a-HfO$_{2}$ with a surface OH coverage of 6.7 per nm², reaction O-[C4H12NSi]* + MoCl5 → O-MoCl4* + [C4H12NSi]Cl at a full inhibitor layer of bis(dimethylamino)dimethylsilane (bound by SiMe2(NMe2)2 + H* → SiC4H12N* + C2H7N; 1.7 per nm²), less one molecule per cell,, 1.19 nm² cell / r²SCAN+rVV10 (remark: one patch of a glass that a learned potential made) / net Bader charge of the reacting O atom at the TS -1.22 e / net Bader charge of the reacting Si atom at the TS 2.99 e / net Bader charge of the reacting Mo atom at the TS 2.22 e
amorphous SiO2 with 4.1 OH per nm², reaction O-H* + RuCpEt(CO)2 → O-Ru(C5H5)(CO)2* + C2H6 (RuCpEt(CO)2 = dicarbonyl(cyclopentadienyl)(ethyl)ruthenium) at a full inhibitor layer of acetic acid (bound by AcOH + OH* → C2H3O2* + H2O; 3.4 per nm²), less one molecule per cell,, 1.45 nm² cell / r²SCAN+rVV10 (remark: one patch of a glass that a learned potential made; the slab has a lower form) / net Bader charge of the reacting O atom at the TS -1.56 e / net Bader charge of the reacting H atom at the TS 0.37 e / net Bader charge of the reacting Ru atom at the TS 0.91 e / net Bader charge of the reacting C atom at the TS -0.28 e